Computed values

With RS-DDH, we obtain for AlB$_2$N$_3$ (I-4m2) (+1% biaxial strain parallel to (001)) a computed lowest direct bandgap of 5.359 eV.
Calculations on Mg$_2$SSe (R-3m) (-2% biaxial strain parallel to (0001)) with DFT-HSE06 yield a computed lowest direct bandgap of 3.730 eV.
With PBE0+SOC, we obtain for CaCs$_2$H$_2$F$_2$ (I4/mmm) (under 2 GPa pressure) a computed lowest direct bandgap of 5.300 eV.
With DFT (LDA), we obtain for KTe (Pbam) a computed lowest direct bandgap of 0.861 eV.
With DFT-HSE06, we obtain for VTlBa$_2$O$_6$ (Fm-3m) a computed lowest direct bandgap of 2.774 eV.
With DFT-HSE06, we obtain for zinc-blende ZnSe (F-43m) (+2.25% shear strain between [110] and [001]) a computed lowest direct bandgap of 2.363 eV. Measurements on unstrained ZnSe (F-43m) find a band gap of 2.67 eV (300 K, direct).
Calculations on SnPb$_3$Se$_2$Te$_2$ (R3m) with DFT-HSE06 yield a computed lowest direct bandgap of 0.591 eV.
Calculations on HfSc$_2$MgN$_4$ (P2/m) (+3% strain along the [100] axis, no transverse cell relaxation) with HISS+SOC yield a computed lowest direct bandgap of 1.207 eV, a strain energy of 13.93 meV per atom and a σ (uniaxial, tension positive) of 13.02 GPa.